Calculated properties

cubic Mg2Ge
functional: PBEsol
remark: without LO-TO splitting
highest-frequency Γ mode without LO–TO splitting: 253 cm^-1

OsMn2Si (Pmmm), (100) in-plane biaxial strain of +2.4%, no out-of-plane cell relaxation
functional: MACE-MPA-0 (machine-learned potential)
remark: without LO-TO splitting
highest-frequency Γ mode without LO–TO splitting: 272 cm^-1

CsBr2 (C2/m)
functional: r2SCAN
remark: without LO-TO splitting
highest-frequency Γ mode without LO–TO splitting: 217 cm^-1

In2TlCsCl4 (P2/m)
functional: r2SCAN
remark: without LO-TO splitting
highest-frequency Γ mode without LO–TO splitting: 154 cm^-1

RuIr5 (Cmmm)
functional: HSE06
remark: without LO-TO splitting
highest-frequency Γ mode without LO–TO splitting: 231 cm^-1

Lu4SnC2Bi (P-6m2)
functional: r2SCAN
remark: without LO-TO splitting
highest-frequency Γ mode without LO–TO splitting: 503 cm^-1

ZrPd2O6 (P-31m), +0.5% uniaxial strain along [1-100]
functional: r2SCAN
remark: without LO-TO splitting
highest-frequency Γ mode without LO–TO splitting: 726 cm^-1

Ir3Hf (Pm-3m)
functional: HISS
remark: without LO-TO splitting
highest-frequency Γ mode without LO–TO splitting: 187 cm^-1

InLa3Mg2 (Cmmm)
functional: PET-OMat-S (machine-learned potential)
remark: without LO-TO splitting
highest-frequency Γ mode without LO–TO splitting: 189 cm^-1

ZrLiSe2 (P-3m1), under uniaxial strain of +1.5% in the [0001] direction, other dimensions fixed
functional: HSE06
remark: without LO-TO splitting
highest-frequency Γ mode without LO–TO splitting: 309 cm^-1

TiMgK2Te4 (I-42m)
functional: vdW-DF2
remark: without LO-TO splitting
highest-frequency Γ mode without LO–TO splitting: 264 cm^-1

ordered BeTe0.75Se0.25 (Amm2), +1% equibiaxial strain in (010)
functional: HSE06
remark: without LO-TO splitting
highest-frequency Γ mode without LO–TO splitting: 527 cm^-1